V [Im-3m], (1 1 0) face, 8.4 Å thick film by vdW-DF-C09 => DOS within ~0.2 eV of E_F 1.597 states/eV per atom
Y2C2IBr [Cm], sheet, 2 layers by DFT (LDA) (remark: doubtful) => vacuum work function 4.81 eV
Ga2AlP3 [P3m1] by DFT-PBEsol => unit-cell parameter a 3.854 Å, unit-cell parameter c 18.87 Å
Cd2HgTe3 [I-4m2], neutral Cd self-interstitial, 30-atom simulation cell, with respect to the elemental phases by DFT (LDA) => defect formation enthalpy ΔH_f 0.90 eV
CsKSnCl6 [F-43m] by DFT-PBE => volume per atom 31.9 Å^3/atom
B19 MoPt, (0 0 1) face, 4.9 Å thick film by DFT (LDA) => vacuum work function 5.45 eV
GaAl5N6 [P31m], substitutional C on the N site (site 2 of 3), x_C = 5.56% by DFT-PBE => total magnetic moment per cell 0.999 μ_B, largest on-site spin moment 0.275 μ_B
Cs2SnI6 [Fm-3m], (111) surface, 20.9 Å film by DFT-PBEsol => IP 5.72 eV [experimental value: Cs2SnI6 (Fm-3m): ionisation energy 5.92 eV (approximate value, X-ray photoelectron spectroscopy)]
TiMoSeTe3 [P3m1], neutral Se vacancy, 24-atom simulation cell, with respect to the elemental phases by PET-OMAD-S (machine-learned potential) (remark: doubtful: it includes the strain energy of another functional's geometry) => defect formation enthalpy ΔH_f 2.03 eV
Mg3SSeTe [Imm2], (1 0 0) face, 4.3 Å thick film by PBE+D3(BJ) (remark: doubtful: the cells may differ in a second way, such as a distortion that only some of them made, so their differences needn't come from the stated change) => calculated band gap 2.76 eV
Mg2SnSiP4 [I-4] by DFT-PBE => hole conductivity effective mass (directional harmonic mean) 0.381 m_e, G_Hill 30.47 GPa, isotropic Young's modulus in the Voigt–Reuss–Hill (VRH) scheme 78.88 GPa, largest normal-mode wavenumber at the simulation cell's Brillouin-zone center 445.7 cm^-1, ΔH_mix relative to MgSiP2 (I-42d) and MgSnP2 (I-42d) 4.472 meV per atom, Poisson's ratio (Voigt–Reuss–Hill average) 0.295
corundum-type In2O3, (0001) face, 4.8 Å thick film by PBE+D3 => IP 5.71 eV [experimental value: In2O3 (Ia-3): ionisation energy 8.15 eV]
Ti3C2Ge [P63/mmc], substitutional Zr on the Ti site (3-fold site), x_Zr = 16.7% by SCAN => DOS within ~0.4 eV of E_F 0.296 states/eV per atom
LaYCuO4 [I4mm], neutral La vacancy, 35-atom simulation cell, with respect to the elemental phases by PET-OMat-S (machine-learned potential) => defect formation enthalpy ΔH_f 12.10 eV
ordered Si0.5Ge0.5 [Imm2], (1 1 0) face, H-passivated thin film, t = 10.3 Å by DFT-PBE => E_vac − E_CBM 3.78 eV
ReRu3 [P63/mmc], neutral Re vacancy, 24-site supercell by DFT-PBEsol => average outward relaxation of the first-neighbor shell around the defect -0.009 Å, largest displacement of a host atom 0.044 Å